Formula & Space group & System & Functional & Remark & Result \\
\hline
Be$_{2}$K$_{2}$PAs & P$\bar{6}$m2 & - & PBEsol & - & frequency of the lowest Γ-point optical mode (negative values denote imaginary frequencies) 73.91 cm-1 \\
La-Rh-Zn compound LaRh$_{2}$Zn$_{4}$ & I4/mmm & - & MACE-MPA-0 (machine-learned potential) & - & frequency of the lowest Γ-point optical mode (negative values denote imaginary frequencies) 79.30 cm-1 \\
zirconium tin platinum selenide Zr$_{2}$SnPtSe$_{8}$ & P3m1 & - & rVV10 & - & frequency of the lowest Γ-point optical mode (negative values denote imaginary frequencies) 16.74 cm-1 \\
W-Co-Ru compound WCoRu & Imm2 & - & PBEsol & - & frequency of the lowest Γ-point optical mode (negative values denote imaginary frequencies) 104.2 cm-1 \\
ilmenite-type SnMnO$_{3}$ & R$\bar{3}$ & - & PBEsol & not the ground state & frequency of the lowest Γ-point optical mode (negative values denote imaginary frequencies) 124.3 cm-1 \\
cobalt nickel gallium germanide CoNi$_{3}$Ga$_{4}$Ge$_{4}$ & I$\bar{4}$2m & under uniaxial strain of -3.6% in the [110] direction & r²SCAN & - & frequency of the lowest Γ-point optical mode (negative values denote imaginary frequencies) 90.00 cm-1 \\
CdI2-type GeI$_{2}$ & P$\bar{3}$m1 & under biaxial strain of -0.75% in the (0001) plane & rVV10 & - & frequency of the lowest Γ-point optical mode (negative values denote imaginary frequencies) 65.50 cm-1 \\
HgCd$_{5}$Se$_{4}$Te$_{2}$ & P3m1 & under uniaxial strain of +4.5% in the [11$\bar{2}$0] direction & Stillinger-Weber (force field) & - & frequency of the lowest Γ-point optical mode (negative values denote imaginary frequencies) 26.48 cm-1 \\
Zr-Zn compound Zr$_{5}$Zn & P$\bar{6}$2m & shear strain of +0.75% between the [1$\bar{1}$00] and [11$\bar{2}$0] directions & MACE-MPA-0 (machine-learned potential) & - & frequency of the lowest Γ-point optical mode (negative values denote imaginary frequencies) 69.02 cm-1 \\
Cs2Li4PSb & Pmm2 & - & HISS+SOC & - & frequency of the lowest Γ-point optical mode (negative values denote imaginary frequencies) 28.04 cm-1 \\
Na$_{4}$H$_{2}$O$_{2}$BrCl & Pm & - & PBEsol & - & frequency of the lowest Γ-point optical mode (negative values denote imaginary frequencies) 62.98 cm-1 \\
Cd2Sn2S3Te & Amm2 & - & r2SCAN+rVV10 & doubtful: it relaxed to a cell whose proportions differ from the given one's by over 8% & frequency of the lowest Γ-point optical mode (negative values denote imaginary frequencies) -35.48 cm-1 \\
CuAl3As2S2 & P-4m2 & - & PBEsol & - & frequency of the lowest Γ-point optical mode (negative values denote imaginary frequencies) 68.41 cm-1 \\
Al$_{3}$GaN$_{2}$As$_{2}$ & Cm & - & r²SCAN & - & frequency of the lowest Γ-point optical mode (negative values denote imaginary frequencies) 70.77 cm-1 \\
KGeTaO$_{5}$ & C2/c & - & PBEsol & - & frequency of the lowest Γ-point optical mode (negative values denote imaginary frequencies) 80.12 cm-1; mean electronic dielectric constant ε$_{∞}$ 4.084; mean long-wavelength refractive index 2.021 \\
Ti3TaC & Pm-3m & - & MACE-MPA-0 (machine-learned potential) & - & frequency of the lowest Γ-point optical mode (negative values denote imaginary frequencies) -52.55 cm-1 \\